{"compound": "RaMg2S3", "space_group": "Immm", "method": "r²SCAN shifted to the HSE06 gap", "energy at which direct absorption first reaches 1 per micrometre [eV]": 3.83, "calculated absorption onset energy minus bandgap [eV]": 0.65, "energy at which direct absorption first reaches 10 per micrometre [eV]": 4.52, "direct optical absorption coefficient α at λ = 589 nm [per μm]": 0.00, "theoretical maximum power conversion efficiency of a 0.5 μm thick solar cell from direct absorption [%]": 0.2}
{"compound": "Rb2SbF5 (rubidium pentafluoroantimonate(III))", "space_group": "Cmcm, no. 63", "method": "HSE06", "calculated direct band gap [eV]": 6.24, "bandgap calculated with spin–orbit coupling (SOC) [eV]": 6.09, "calculated minimum direct band gap with spin-orbit coupling [eV]": 6.21}
{"compound": "C10H10Li2O8S2", "space_group": "P21/c, no. 14", "method": "r²SCAN+rVV10", "shear modulus G [GPa]": 8.5, "modulus of elasticity in tension [GPa]": 22.9, "Poisson's ratio ν": 0.35, "D_calc [g/cc]": 1.73, "incompressibility K [GPa]": 22.8, "A^U": 6.5}
{"compound": "Sn5TlBr12", "space_group": "C2/m, no. 12", "method": "r²SCAN+rVV10", "number of 4p electrons per bromine atom in filled states": 5.3, "mean energy of the filled bromine 4p states measured from the Fermi level [eV]": -2.67}
{"compound": "PaMn3O6", "space_group": "P1, no. 1", "method": "r²SCAN+U", "formation energy relative to the convex hull [meV atom⁻¹]": 86, "D_calc [g/cc]": 6.60, "DFT+SOC formation energy [eV atom⁻¹]": -2.646}
{"compound": "V3Se4", "space_group": "C2/m, no. 12", "method": "r2SCAN", "real part of the dielectric constant at a wavelength of 633 nm": 9.2, "imaginary permittivity ε″ at 633 nm": 7.3}
{"compound": "RbPBr3", "space_group": "P-1, no. 2", "method": "HSE06", "calculated VBM–CBM gap [eV]": 3.26}
{"compound": "Y6ZnIn5", "space_group": "Cmmm", "method": "r2SCAN", "imaginary part of the dielectric constant due to interband transitions at 0.5 eV": 8.7, "imaginary part of the dielectric constant due to interband transitions at 0.75 eV": 13, "imaginary part of the dielectric constant due to interband transitions at 1 eV": 28, "imaginary part of the dielectric constant due to interband transitions at 1.25 eV": 41, "imaginary part of the dielectric constant due to interband transitions at 1.5 eV": 38, "imaginary part of the dielectric constant due to interband transitions at 2 eV": 25}
{"compound": "AgAuF4 (silver tetrafluoroaurate)", "space_group": "Immm, no. 71", "method": "r²SCAN+rVV10", "valence band DOS mass [m0]": 10, "effective valence band density of states (300 K) [cm^-3]": 8.2e+20, "E(VB) − E(VB−1) [eV]": 0.09}
{"compound": "Gd3O4Br", "space_group": "Cmcm", "method": "HSE06", "calculated VBM–CBM gap [eV]": 5.50}
{"compound": "KRuS2O8", "space_group": "C2/m, no. 12", "method": "r²SCAN shifted to the HSE06 gap", "long-wavelength index of refraction": 1.75, "optical dielectric constant": 3.05, "refractive index at 589 nm": 1.79, "optical anisotropy Δn in the long-wavelength limit": 0.120, "birefringence at 589 nm": 0.171, "energy at which direct absorption first reaches 1 per micrometre [eV]": 2.82}
{"compound": "Pu2BaSe4", "space_group": "Cmcm, no. 63", "method": "HSE06", "calculated VBM–CBM gap [eV]": 1.41}
{"compound": "Tl5GaCl8", "space_group": "F-43m", "method": "r²SCAN+rVV10", "mean Bader atomic volume of thallium [Å3]": 33.9, "mean Bader atomic volume of gallium [Å3]": 11.0, "mean Bader atomic volume of chlorine [Å3]": 35.1}
{"compound": "Pd4MnMo", "space_group": "P4/mmm, no. 123", "method": "r2SCAN", "B0 [GPa]": 185}
{"compound": "TaCoTe5", "space_group": "Cmcm, no. 63", "method": "r²SCAN+rVV10", "C_abs/V of a small sphere in water (400–700 nm) [μm²/μm³]": 13, "C_abs/V of a small sphere in water (700–1350 nm) [μm²/μm³]": 6.5}
{"compound": "ordered Hf0.5Zr1.5Rh", "space_group": "P4mm, no. 99", "method": "r2SCAN", "remark": "metallic, and in good metals electrons carry most of the heat", "B/G ratio": 2.59, "longitudinal acoustic velocity [km s⁻¹]": 4.79, "transverse acoustic velocity [km s⁻¹]": 2.42, "mean acoustic wave velocity [km s⁻¹]": 2.71, "Debye temperature [K]": 302, "lower limit of lattice thermal conductivity [W/(m·K)]": 0.75}